DFT results

We ran transition-state theory on optB88-vdW//r2SCAN+rVV10 on the reaction O-[C4H12NSi]* + Hf(NMe2)4 → O-Hf(NMe2)3* + [C4H12NSi]NMe2* (Hf(NMe2)4 = tetrakis(dimethylamido)hafnium) at a full inhibitor layer of bis(dimethylamino)dimethylsilane (bound by SiMe2(NMe2)2 + H* → SiC4H12N* + C2H7N; 2.3 per nm²), less one molecule per cell, on hydroxylated m-ZrO2(-111) surface (4.5 bridging OH/nm²) (A = 1.33 nm², P = 10 Pa) (remark: not checked against measurements; an unconfirmed saddle; with estimated vibrations) and found that its log10(k/s⁻¹) from the adsorbed state at 250 °C is -22.4.
We ran harmonic transition-state theory on r2SCAN+rVV10//rev-vdW-DF2 on CCCCC(ads) → CCC(ads) + C2(ads) on RhSi(011) with Si termination, MnP structure type, axes b < a < c (remark: the same calculation in rev-vdW-DF2 missed its lab check on barriers; a much lower path may exist) and found that its log10 of the forward rate constant in s⁻¹ at 200 °C is -8.7, its log10 of the forward rate constant in s⁻¹ at 300 °C is -4.9, its log10 of the forward rate constant in s⁻¹ at 400 °C is -2.3 and its log10 of the reverse rate constant in s⁻¹ at 300 °C, per site at unit coverages is 1.6.
When Ag hopping between interstitial positions in diamond cubic Si (Fd-3m) (path: the lowest for long-range travel, charge +1) is calculated with GGA-PBEsol (remark: the same calculation in r2SCAN missed its lab check), the lowest eigenvalue of the saddle-point elastic dipole tensor relative to the orientation-averaged ground state (positive for lattice expansion) is -0.9 eV, the ΔP_2 (ΔP_1 ≤ ΔP_2 ≤ ΔP_3), principal values of the saddle-point elastic dipole minus the orientation-averaged ground-state dipole, positive = expansive is 3.6 eV and the max. principal value of the migration dipole tensor, transition state minus orientational average of the ground state (> 0 for expansion) is 3.6 eV.
When an In atom (bonded to 4 O and 1 H; to 5 O without the defect; 2.35 Å from the defect) at an O vacancy holding one H (charge +1; as H on metal; the missing O was bonded to 1 In, 2 Ga and 1 Zn; nearest metals Ga at 1.7 Å, In at 2.5 Å, Ga at 2.6 Å, Zn at 2.7 Å and Ga at 3.4 Å) in underdense amorphous InGaZnO4 of density 5.53 g/cm³ is calculated with LAK on r2SCAN geometries (remark: such values missed their lab check, which had only other elements; a learned potential made the glass), the quadrupole coupling constant C_Q of ¹¹⁵In is -231 MHz.
When half-Heusler MgNiSb is calculated with RPBE (remark: not checked against measurements), the electron-phonon coupling constant λ is 0.282, the transport lambda from the Eliashberg transport spectral function, 2∫α²_trF(ω)/ω dω is 0.271 and the ω_ln (log-averaged phonon frequency) is 15.9 meV.
We ran r2SCAN-D4//ωB97X-D3(BJ) on the reactant complex of the gas-phase reaction HfCpCl3 + C6H5OH → Hf(OC6H5)CpCl2 + HCl (singlet; second reactant: a molecular model of a phenolic hydroxyl; surface modeled: an oxidised carbon mask, or a resist) (remark: not checked against measurements) and found that its relative enthalpy ΔH at 298 K (isolated reactants taken as zero) is -30.9 kJ mol⁻¹.
When gaseous Ti(OEt)3 (name: triethoxotitanium) is calculated with binary-encounter-Bethe (BEB) theory on Hartree-Fock orbitals with an ωB97M-V threshold (remark: not checked against measurements; Hartree-Fock's electronic state may differ from DFT's), the electron-impact total ionization cross section (TICS) at 50 eV is 21.5 Å², the electron-impact total ionization cross section (TICS) at 70 eV is 23.5 Å², the electron-impact total ionization cross section (TICS) at 100 eV is 23.5 Å², the electron-impact total ionization cross section (TICS) at 200 eV is 19.3 Å², the electron-impact total ionization cross section (TICS) at 500 eV is 11.7 Å² and the electron-impact total ionization cross section (TICS) at 1000 eV is 7.17 Å².
We ran PBEsol ΔSCF on r2SCAN+rVV10 geometries on an O atom (bonded to C, and to 2 W of the surface) of intact adsorbed EtCOOH on W(110) (clean surface) (coverage 0.88 × 10¹⁴ cm⁻²) (remark: its lab check passed, but had no case like this) and found that its O 1s XPS peak position on a Fermi-referenced binding-energy scale calibrated with one measured line is 531.79 eV.
When substitutional B at the Co site 0.2 Å below the Al/Co-terminated CoAl(110) surface is calculated with r2SCAN+rVV10 on rescaled rev-vdW-DF2 geometries (remark: the same calculation in rev-vdW-DF2 missed its lab check on pure metals; the slab may have a lower magnetic state; reference state: run without spin, though it may be magnetic), the segregation energy ΔE_seg referenced to a like site 4.1 Å beneath the surface (negative values favour this site) is -1.65 eV.
When SrNi2Ge2 (I4/mmm) (geometry optimized at the r²SCAN level) is calculated with HSE06 + Boltzmann transport with a constant mean free path (remark: not checked against measurements), the orbital contribution to the transverse MR ratio (3-axis avg., B·λ = 100 T·nm) is 1.4 %, the orbital contribution to the transverse MR ratio (3-axis avg., B·λ = 1000 T·nm) is 33 %, the longitudinal orbital MR ratio [ρ(B) − ρ(0)]/ρ(0) at Bℓ = 100 T nm, three-axis mean is 0.80 % and the longitudinal orbital MR ratio [ρ(B) − ρ(0)]/ρ(0) at Bℓ = 1000 T nm, three-axis mean is 14 %.
When an In atom (bonded to 5 O at 2.03 to 2.38 Å) in amorphous In-Ga-Zn-O (In:Ga:Zn = 3:1:1) (melt-quench model no. 1, without defects) is calculated with HSE06 on r2SCAN geometries (remark: such values missed their lab check, which had only other elements; a learned potential made the glass; the sign means little, as η is near 1), the quadrupole coupling constant C_Q of ¹¹⁵In is -116 MHz.
We ran ωB97M-V//ωB97X-D3(BJ) on the breakup of the free negative ion BiF2⁻ into BiF and F⁻ fragments (remark: not checked against measurements; a ground state's spin is unsure) and found that its fragmentation energy at 0 K is 2.23 eV.
When the dissociation of adsorbed BHF into adsorbed BH and F on Mo(110) is calculated with RPBE//rev-vdW-DF2 (remark: not checked against measurements), the reaction energy with each species adsorbed separately is 0.31 eV.
When mode I cleavage on (01-12) in SiC (P6_3mc) (4H structure, cleaved so that each side keeps part of one atomic plane, leaving C outermost on both) is calculated with r²SCAN (remark: this cut was chosen for its relaxed work, and a flat one may break fewer bonds; on a k-mesh that may miss the band edges), the theoretical energy gap E_g with the separation across the cleavage plane rigidly increased by 1.05 Å is 0.00 eV, the theoretical energy gap E_g with the separation across the cleavage plane rigidly increased by 1.4 Å is 0.00 eV, the theoretical energy gap E_g with the separation across the cleavage plane rigidly increased by 1.9 Å is 0.29 eV, the theoretical energy gap E_g with the separation across the cleavage plane rigidly increased by 2.6 Å is 0.23 eV and the theoretical energy gap E_g with the separation across the cleavage plane rigidly increased by 3.6 Å is 0.16 eV.
When a Zn atom (bonded to 4 O; to 5 O without the defect; 2.35 Å from the defect) at an O vacancy (charge 0; the missing O was bonded to 1 In, 1 Ga and 2 Zn; nearest metals Ga at 1.7 Å, Zn at 1.7 Å, In at 1.8 Å, Zn at 2.3 Å and In at 3.4 Å) in amorphous In-Ga-Zn-O (In:Ga:Zn = 1:1:2) is calculated with HSE06 on r2SCAN geometries (remark: such values missed their lab check; a learned potential made the glass), the ⁶⁷Zn quadrupole coupling constant (C_Q) is 28.4 MHz.
We ran PBE0-D3(BJ)//ωB97X-D3(BJ) on the dissociative attachment process e + InH2I → H⁻ + InHI in the gas phase (remark: not checked against measurements) and found that its thermodynamic threshold (T = 0 K) is 2.16 eV.
We ran DD-r2SCAN on a K interstitial in quartz (SiO2) (P3_221) (net spin moment: 0 μB for charge +1, 1 μB for charge 0) (remark: one charge is never the lowest (negative U); one vibration describes it poorly; such values missed their lab check) and found that its Huang-Rhys parameter for charge state +1, from the relaxed geometry of charge state 0 is 160, its accepting-mode phonon energy ħΩ for charge state +1, along the +1/0 configuration coordinate is 21 meV, its accepting-mode phonon energy ħΩ for charge state 0, along the +1/0 configuration coordinate is 24 meV and its FWHM at 0 K of the luminescence from hole capture by a centre of charge 0 is 0.67 eV.
We ran r2SCAN+rVV10 on wurtzite AlN co-doped with Ca (8.33% of cation sites) and Zr (8.33% of cation sites) ((0001) film, ε_xx = ε_yy = -3%, single SQS cell (Al40Ca4Zr4N48)) and found that its mean Bader charge on Al atoms is 2.50 e, its mean Bader charge on Ca atoms is 1.42 e, its mean Bader charge on Zr atoms is 2.28 e and its mean Bader charge on N atoms is -2.39 e.
When the reaction AcOH → C2H3O2* + H* (by C-H scission; AcOH = acetic acid) on bare Co(0001) slab (A = 0.84 nm², P = 10 Pa) is calculated with transition-state theory on rev-vdW-DF2//r2SCAN+rVV10 (remark: this method missed its lab check on sticking probabilities; assumes that the H is carried off; with estimated vibrations), the log10 of the net turnover frequency in s⁻¹ at 150 °C, neglecting competing reactions is -0.1, the log10 of the net turnover frequency in s⁻¹ at 250 °C, neglecting competing reactions is -0.1, the log10 of the net turnover frequency in s⁻¹ at 350 °C, neglecting competing reactions is 0.0 and the log10 of the net turnover frequency in s⁻¹ at 450 °C, neglecting competing reactions is 0.1.
When an In atom (bonded to 6 O; 2.86 Å from the defect) at interstitial H (charge +1; as a hydroxyl; nearest metals Ga at 2.5 Å, Ga at 2.6 Å, Ga at 2.6 Å, In at 2.8 Å and In at 2.9 Å) in a-In-Ga-O (cation ratio In:Ga = 2:1) is calculated with r²SCAN (remark: such values missed their lab check, which had only other elements; a learned potential made the glass), the quadrupole coupling constant C_Q of ¹¹⁵In is 209 MHz and the EFG asymmetry parameter η is 0.67.
We ran scalar-relativistic MP2 on an isolated neutral K–Sr atom pair (lowest-energy state found, with respect to the isolated atoms) (remark: not checked against measurements) and found that its pair potential V(r) at r = 1.5 Å is 27.50 eV, its pair potential V(r) at r = 1.6 Å is 20.47 eV, its pair potential V(r) at r = 1.8 Å is 11.80 eV, its pair potential V(r) at r = 2 Å is 6.822 eV, its pair potential V(r) at r = 2.2 Å is 4.415 eV and its pair potential V(r) at r = 2.4 Å is 3.044 eV.
We ran rev-vdW-DF2 on B interstitial inside the layer of free-standing monolayer 2H-MoS2 and found that its thermodynamically stable charge state with the Fermi level at mid-gap is 1 e.
We ran ωB97M-V//ωB97X-D3(BJ) on gaseous MoCpCl (name: chloro(cyclopentadienyl)molybdenum) (remark: the singlet is spin-contaminated, so the true gap is probably about twice this) and found that its ΔE_elec(singlet − triplet) is 0.23 eV.
When an As atom occupying an O lattice site in zincite (ZnO) is calculated with DD-RSH-CAM, the d_min(As–O), q = +3 is 1.79 Å, the arsenic displacement from the lattice site in the +3 charge state is 1.34 Å, the d_min(As–Zn), q = +1 is 2.39 Å, the arsenic displacement from the lattice site in the +1 charge state is 0.20 Å, the d_min(As–Zn), q = 0 is 2.32 Å and the arsenic displacement from the lattice site in the 0 charge state is 0.12 Å.